DFT results

With r²SCAN+rVV10, we obtain for the reaction Hf-O + H2 → Hf-H + H-O of one molecule with one Hf-O bond in amorphous HfSiO4 (at one 2.06 Å bond picked as typical, with the attacked Hf bonded to 6 O, and the leaving O to 3 Hf at angles of 111° and 115° to the bond, in the product) (remark: a learned potential made the glass; other bonds change too; the attacked bond doesn't fully break) an atoms-in-molecules (AIM) charge on the Hf undergoing attack of 2.61 e, a Bader effective charge of the departing O atom of -1.32 e, a Bader charge on the attacking H atom of the molecule of -0.58 e and a Bader charge q(H) of the transferred atom of 0.66 e.

With r2SCAN meta-GGA, we obtain for an O atom (bonded to 2 In, 1 Ga and 2 Zn; to 1 In, 1 Ga and 2 Zn without the defect; 2.54 Å from the defect) at an O vacancy holding one H (charge +1; as H on metal; the missing O was bonded to 3 In and 1 Ga; nearest metals Ga at 1.9 Å, In at 2.3 Å, In at 2.4 Å, In at 2.5 Å and In at 3.0 Å) in underdense amorphous InGaZnO4 of density 5.53 g/cm³ (remark: not checked against measurements; a learned potential made the glass; without the cell's charged background, about 0.2 eV higher per unit of positive charge; with the core hole its sign may differ) an O 1s binding energy shift in the initial-state approximation, relative to the O mean in the pristine film of -0.15 eV and an O 1s BE shift (initial state only, same atom, defective minus pristine) of 0.07 eV.

With B3LYP-D4/C-PCM, we obtain for the first intermediate in the cleavage of the Si–Ge bond of the SiGe cluster model SiH3-GeH3 by OH⁻ in water (3 further explicit waters, etchant at 1 mol/L, associative path; at this point: adduct) a distance between the central Si and the leaving Ge of 2.667 Å, a Si-O bond length (entering group) of 1.810 Å and a ∠(new ligand–central atom–leaving group) of 177 deg.

With HSE06 on r²SCAN geometries, we obtain for an O vacancy holding one H (charge 0; as H on metal; the missing O was bonded to 2 Ga and 1 Zn; nearest metals Ga at 1.6 Å, Ga at 2.0 Å, Zn at 2.2 Å, Ga at 3.3 Å and Ga at 3.5 Å) in amorphous Ga-Zn oxide (Ga:Zn = 1:1) (remark: not checked against measurements; a learned potential made the glass; it may ionize in a larger cell; this form is never the stable one in HSE06) a standard deviation of the full EPR spectrum due to In, Ga and H hyperfine splittings of 152.7 mT, an overall ESR hyperfine broadening from In, Ga and H nuclei (standard deviation σ, single dominant nucleus excluded) of 5.9 mT and a normalized participation ratio of the spin density (~160-atom cell) of 0.024.